DFT results

| Crystal | Symmetry | Case | Theory | Computed band gap [eV] |
|---|---|---|---|---|
| Zr6GeBi2 | P-62m | (10-10) surface, 6.6 Å film | HISS | 0.00 |
| Au2Cu | Pnma | (010) surface, 6.0 Å film | r²SCAN | 0.00 |
| Au2GaY3 | P4/mmm, No. 123 | - | HSE06 | 0.00 |
| BaO3Ru | Imma, No. 74 | - | PBEsol+DMFT | 0.00 |
| As2GaY6 | - | thin (10-10)-oriented layer, ~14 Å thick, indexed on the ordered crystal's axes | HSE06 | 0.00 |
| V3N2 | R-3c | (0001) surface, 4.7 Å film | PBEsol+DMFT | 0.00 |
| PtZn | Pmmn, No. 59 | - | HSE06 | 0.00 |
| F6SrTi | Fm-3m, No. 225 | (110)-oriented surface, 9.1 Å thin film | r²SCAN | 3.59 |